Computed values

[SevenNet-l3i5 (machine-learned potential)] CdHg5Te6 [P3m1], neutral Hg vacancy (site 1 of 5), 36-atom cell, from the pure elements: defect formation energy = 0.83 eV
[DFT-r2SCAN] NbWCN [Cm], neutral O interstitial, 24-atom cell, from the pure elements: defect formation energy = 3.43 eV
[SevenNet-0 (machine-learned potential)] Na2ThF6 [P-31m], neutral Na interstitial, 27-atom cell, from the pure elements: defect formation energy = -0.42 eV
[DFT-r2SCAN] Mn₂LaBaS₅ [P4/mmm, no. 123], neutral S-on-Mn antisite defect (SMn), 36-atom supercell, elemental reference states (remark: not the ground state; doubtful): defect formation energy = 3.21 eV
[DFT-PBEsol] CuNi₃Co₆ [Amm2, no. 38], neutral Co vacancy (VCo) (next to 7 Co, 1 Cu and 4 Ni), 30-atom supercell, elemental reference states: defect formation energy = 1.82 eV
[BLYP] AlGa₃In₄P₈ [Pm, no. 6], neutral In vacancy (VIn) (site 1 of 4), 32-atom supercell, elemental reference states (remark: doubtful: it includes the strain energy of another functional's geometry): defect formation energy = 2.91 eV
[PET-MAD-S 1.6 (machine-learned potential)] Hg7ZnSe3Te5 [Cm], neutral Hg vacancy (site 4 of 7), 48-atom cell, from the pure elements: defect formation energy = 1.50 eV
[r²SCAN-L] GaSc₅N₆ [Pmmm, no. 47], neutral Sc vacancy (VSc) (site 2 of 3), 48-atom supercell, elemental reference states (remark: doubtful: it includes the strain energy of another functional's geometry): defect formation energy = 9.27 eV
[DFT-PBEsol] V₇Ta₃Ge₆ [P6̄2m, no. 189], neutral Ta-on-vanadium antisite defect (Ta_V) (5-fold site), 32-atom supercell, elemental reference states: defect formation energy = -0.13 eV
[OFR2] Pb₃CdZr₅ [P6₃/mcm, no. 193], neutral Cd-on-Pb antisite defect (CdPb), 36-atom supercell, elemental reference states (remark: doubtful: it includes the strain energy of another functional's geometry): defect formation energy = 0.99 eV
[DFT-r2SCAN] In₂Ru [P4/mmm, no. 123], neutral Ru vacancy (VRu), 24-atom supercell, In-rich conditions: defect formation energy = 0.00 eV
[DFT-r2SCAN] Ni₆BSi₂ [P31m, no. 157], neutral Ni-on-Si antisite defect (NiSi), 27-atom supercell, elemental reference states: defect formation energy = 2.00 eV